Simulation summary

According to r²SCAN+rVV10, Ru substituting for Ti (site 1 of 2) in D024 TiPd3 [P63/mmc] (1 in 12) has a near-Fermi-level density of states (DOS, window half-width ≈ 0.4 eV) of 0.373 states/eV per atom, a spin polarization around the Fermi energy of 2.41 %, a total magnetization of the cell of 4.149 μB and a largest single-site spin moment (m_max) of 2.463 μB.

At the mBEEF level, Sb_Te (site 2 of 2) in BaSrTe₂ [R3m] (1 out of 14) (remark: doubtful: it includes the strain energy of another functional's geometry) shows a ΔE_sub of 2.82 eV.

According to PBEsol, the (100) surface of U2Ir2Sn [P4/mbm] (11.4 Å film) has a surface energy of 1.94 J m⁻².

At the PBEsol level, LaZrSbO₆ [P312] shows a cell volume per atom of 14.4 A^3/atom.

At the HSE06 level, the (11-20) surface of ScInN2 [P3m1] (3.6 Å film) shows an ionization energy of 5.10 eV.

At the r2SCAN level, neutral V_Pd (site 2 of 5) in Pd₁₂AuSn₃ [P4/mmm] (supercell of 32 atoms) shows a near-Fermi-level density of states (DOS, window half-width ≈ 0.4 eV) of 0.666 states/eV per atom.

According to HSE06, MgCd₄Se₅ [Cm] has a formation energy of -0.90 eV/atom.

According to r2SCAN, the (100) surface of Ti2Te [I4/mmm] (8.7 Å film) has a surface energy of 1.44 J m⁻².

According to BEEF-vdW, As substituting for Ge in BaRh2Ge2 [I4/mmm] (10% As) has a near-Fermi-level density of states (DOS, window half-width ≈ 0.4 eV) of 0.415 states/eV per atom.

At the HSE06 level, vanadium replacing titanium (5-fold site) in Ti₃SiO₈ [Cm] (1 out of 9) shows a computed widest DOS gap near the Fermi level E_F of 3.256 eV, a computed energy of the lowest unoccupied state relative to the highest occupied state of 3.256 eV and a total magnetization of the cell of 1 μB.

According to PBEsol, Ca₅Al₄ [C2/m] has a near-Fermi-level density of states (DOS, window half-width ≈ 0.4 eV) of 0.761 states/eV per atom.

According to HSE06, neutral V_Cu (next to 10 Cu and 2 Ni) in CoNi₂Cu₅ [Pm] (supercell of 32 atoms) has a near-Fermi-level density of states (DOS, window half-width ≈ 0.4 eV) of 0.254 states/eV per atom, a spin polarization around the Fermi energy of -15.96 %, a total magnetization of the cell of 14.68 μB and a largest single-site spin moment (m_max) of 2.186 μB.

According to PBEsol, Mg_Li (site 3 of 3) in Li₃TaO₄ [P2/c] (1 out of 12) has a unit-cell parameter a of 5.124 Å, a lattice parameter b of 6.004 Å, a unit cell dimension c of 5.128 Å, a mean dopant–neighbour distance over the 6 closest atoms of 2.081 Å and a change in cell volume per atom of 0.317 %.

At the PBEsol level, C substituting for N (site 2 of 5) in Sc7InN8 [Pmmm] (1 in 16) (remark: doubtful) shows a total magnetization of the cell of 0.390 μB and a largest single-site spin moment (m_max) of 0.139 μB.

According to MACE-MPA-0 (machine-learned potential), Mg₂ZnHgSSe₃ [Pm] has a G_VRH of 17.10 GPa, a Hill-averaged Young's modulus of 45.84 GPa, a maximum zone-centre vibrational frequency of the computational cell of 305.8 1/cm, a mixing energy relative to Mg₃HgSSe₃ and Zn₃HgSSe₃ in the Pm structure of -11.34 meV/atom, a ν_H of 0.340 and a polycrystalline P-wave velocity of 3.912 km s⁻¹.

According to HSE12s, BaCu₂Ga₅(010) [Immm] (10.6 Å thick) (remark: doubtful: it includes the strain energy of another functional's geometry) has a surface energy of 0.92 J m⁻².

According to PET-OMat-S (machine-learned potential), neutral Si_Ge (site 1 of 2) in PdCo₇Si₂Ge₂ [Pm] (24-atom cell, chemical potentials of the pure elements) has a defect formation enthalpy ΔH_f of -0.84 eV.

According to r2SCAN, RhCo₃(110) [P4/mmm] (5.4 Å thick) (remark: doubtful: it includes the strain energy of another functional's geometry) has a surface energy of 2.31 J m⁻².

At the PBEsol level, In₄HgSe₃ [Pmn2₁] shows a near-Fermi-level density of states (DOS, window half-width ≈ 0.4 eV) of 0.094 states/eV per atom, a G_VRH of 5.58 GPa, a Hill-averaged Young's modulus of 15.87 GPa, a ν_H of 0.423, a polycrystalline P-wave velocity of 2.693 km s⁻¹ and a v_t (polycrystal) of 0.984 km s⁻¹.

At the PBEsol level, Y₂Ir₃Rh [R3̄m] shows a bulk modulus of 207 GPa.

At the r2SCAN level, D019 TiCo₃(0001) (8.2 Å thick) (remark: doubtful) shows a surface energy of 2.15 J m⁻².

According to r2SCAN, YMn₂Ge₂ [I4/mmm] has a near-Fermi-level density of states (DOS, window half-width ≈ 0.4 eV) of 0.487 states/eV per atom, a spin polarization around the Fermi energy of -41.94 % and a largest single-site spin moment (m_max) of 3.813 μB. Measurements on it find an ordered moment of 2.95 μB (for Mn).

According to r2SCAN, the (001) surface of MgRuO4 [P2/c] (10.1 Å film) has a near-Fermi-level density of states (DOS, window half-width ≈ 0.2 eV) of 0.598 states/eV per atom.

At the AM05 level, V₅RhPt₄ [P4/mmm] shows a near-Fermi-level density of states (DOS, window half-width ≈ 0.2 eV) of 0.805 states/eV per atom.

According to MACE-MPA-0 (machine-learned potential), neutral Hᵢ in YAlSn₂ [P4/mmm] (32-atom cell, chemical potentials of the pure elements) has a defect formation enthalpy ΔH_f of 0.64 eV.

According to PBEsol, Y₂RhSi₂(010) [C2/m] (4.2 Å thick) has a work function Φ of 3.42 eV.

According to EAM (force field), Pt₄Ni₅PdCu₂ [I4mm] has a v_t (polycrystal) of 1.924 km s⁻¹ and a Debye temperature Θ_D from the average sound velocity of 277.9 K.

According to HSE06, the (11-20) surface of RuNi2Cu [R3m] (7.7 Å film) (remark: doubtful: it includes the strain energy of another functional's geometry) has a surface energy of 1.68 J m⁻².

At the r²SCAN+SOC level, neutral V_Mg in MgRhCu₂ [P4/mmm] (32-atom cell, chemical potentials of the pure elements) (remark: doubtful: it includes the strain energy of another functional's geometry) shows a defect formation enthalpy ΔH_f of 2.69 eV.

At the HSEsol level, MgMnSi [P4/nmm] (remark: doubtful: the result may owe much to the strain of another method's geometry) shows a largest single-site spin moment (m_max) of 3.322 μB.

At the PBEsol level, Pb₄SnSeTe₄(110) [I4mm] (12.7 Å thick) shows an ionization energy of 4.32 eV.

According to PBEsol+DMFT, Ni_Al (12-fold site) in φ-Mn₃Al₁₀ (1 out of 20) has a maximum dynamically screened moment of a d shell in the paramagnetic state of 0.708 μB and a largest equal-time local magnetic moment of any d shell of 2.047 μB.